An O atom (bonded to 3 Ga; 2.52 Å from the defect) at an O vacancy (charge 0; the missing O was bonded to 1 Ga and 2 Zn; nearest metals Ga at 1.5 Å, Zn at 1.5 Å, Zn at 2.2 Å, Ga at 3.2 Å and Ga at 3.6 Å) in amorphous InGaZnO4 was studied in LAK on r2SCAN geometries (remark: such values missed their lab check; a learned potential made the glass), where its ¹⁷O NMR quadrupolar coupling parameter C_Q equals 3.64 MHz.

Within r²SCAN, an O atom (bonded to 2 In and 2 Zn; 3.38 Å from the defect) at an O vacancy holding one H (charge -1; as H on metal; the missing O was bonded to 1 In, 1 Ga and 2 Zn; nearest metals In at 1.4 Å, In at 2.1 Å, In at 2.1 Å, Zn at 3.0 Å and Ga at 3.4 Å) in a-In–Ga–Zn–O with cation ratio In:Ga:Zn = 4:2:3 (remark: such values missed their lab check; a learned potential made the glass; metals trap two of the electrons, and in HSE06 such forms are almost never as stable as charge +1) is found to have a ¹⁷O NMR quadrupolar coupling parameter C_Q of -1.89 MHz and an asymmetry ηQ of the quadrupole coupling tensor of 0.81.

Within LAK on r2SCAN geometries, an O atom (bonded to 3 In at 2.09 to 2.13 Å) in a-In–Ga–Zn–O with cation ratio In:Ga:Zn = 3:2:1 (sample 1, generated by quenching, no defect introduced) (remark: such values missed their lab check; a learned potential made the glass) is found to have a ¹⁷O NMR quadrupolar coupling parameter C_Q of 4.18 MHz.

An O atom (neighbours In at 2.16 Å (which has 6 O), In at 2.19 Å (5 O), In at 2.21 Å (5 O), In at 2.41 Å (6 O); 1.77 Å from the defect) at an O vacancy (charge +2; the missing O was bonded to 3 In; nearest metals In at 1.7 Å, In at 2.3 Å, In at 2.4 Å, In at 3.1 Å and In at 3.3 Å) in amorphous In-Ga-Zn oxide (In:Ga:Zn = 10:1:1) was studied in HSE06 on r2SCAN geometries (remark: such values missed their lab check; a learned potential made the glass; includes a lasting rearrangement of the glass), where its ¹⁷O NMR quadrupolar coupling parameter C_Q equals 2.80 MHz and its asymmetry ηQ of the quadrupole coupling tensor equals 0.71.

An O atom (bonded to 1 In, 1 Ga and 2 Zn; 2.29 Å from the defect) at interstitial H (charge -1; as H on metal; nearest metals Ga at 1.6 Å, Zn at 2.1 Å, Ga at 2.6 Å, Zn at 2.7 Å and Ga at 3.1 Å) in a-In–Ga–Zn–O with cation ratio In:Ga:Zn = 1:1:2 was studied in LAK on r2SCAN geometries (remark: such values missed their lab check; a learned potential made the glass; usually not the lowest form at this charge), where its ¹⁷O NMR quadrupolar coupling parameter C_Q equals 1.66 MHz.

Within r²SCAN, an O atom (bonded to 2 In and 1 Ga; 2.95 Å from the defect) at an O vacancy holding one H (charge +1; as H on metal; the missing O was bonded to 1 In, 1 Ga and 1 Zn; nearest metals Ga at 1.8 Å, In at 2.3 Å, Zn at 2.6 Å, Ga at 3.3 Å and Zn at 3.5 Å) in amorphous In-Ga-Zn oxide (In:Ga:Zn = 2:1:1) (remark: such values missed their lab check; a learned potential made the glass) is found to have a ¹⁷O NMR quadrupolar coupling parameter C_Q of 3.91 MHz and an asymmetry ηQ of the quadrupole coupling tensor of 0.33.

An O atom (bonded to 2 Ga and 2 Zn; 3.94 Å from the defect) at interstitial H (charge -1; as H on metal; nearest metals Ga at 1.6 Å, Ga at 2.1 Å, Ga at 2.9 Å, Zn at 3.1 Å and Zn at 3.2 Å) in gallium zinc oxide (amorphous, 2 Ga per 1 Zn) was studied in LAK on r2SCAN geometries (remark: such values missed their lab check; a learned potential made the glass; usually not the lowest form at this charge; includes a lasting rearrangement of the glass), where its ¹⁷O NMR quadrupolar coupling parameter C_Q equals -3.80 MHz.